DFT results

crystal, space group, functional, result, measured
LiMoO3, #62, PBEsol, ρ 4.91 g/cm3; density of states at the Fermi energy 0.29 per eV per atom, -
BaCN2, #140, r2SCAN+rVV10, ρ 4.59 g/cm3; formation energy ΔEcp relative to the most competing phases -432 meV/atom; cohesion energy 5.87 eV atom⁻¹, "BaCN2 (orthorhombic, Pn21a or Pnma): density = 3.11 g/cm³ (single crystal, X-ray density, X-ray diffraction)"
La2Pd2GeAs, P-6m2, r2SCAN, ρ 7.74 g/cm3; formation energy ΔEcp relative to the most competing phases 21 meV/atom; cohesion energy 5.00 eV atom⁻¹; density of states at the Fermi energy 0.52 per eV per atom, -
H2NbRhSc, #129, r2SCAN, ρ 7.06 g/cm3; formation energy ΔEcp relative to the most competing phases 72 meV/atom; cohesion energy 4.67 eV atom⁻¹; density of states at the Fermi energy 0.49 per eV per atom, -
B2Co3Pu, #191, r2SCAN, ρ 11.34 g/cm3; formation energy ΔEcp relative to the most competing phases -3 meV/atom; cohesion energy 5.30 eV atom⁻¹; density of states at the Fermi energy 0.60 per eV per atom, -
KLiMoO4, #1, r2SCAN, ρ 2.61 g/cm3; cohesion energy 5.02 eV atom⁻¹, -
PRbRh, #129, vdW-DF3-opt2, ρ 4.35 g/cm3; formation energy ΔEcp relative to the most competing phases -2 meV/atom; density of states at the Fermi energy 0.55 per eV per atom, -
orthorhombic Br3CsSn, -, r2SCAN+rVV10, ρ 4.30 g/cm3; formation energy ΔEcp relative to the most competing phases 0 meV/atom; cohesion energy 3.09 eV atom⁻¹, -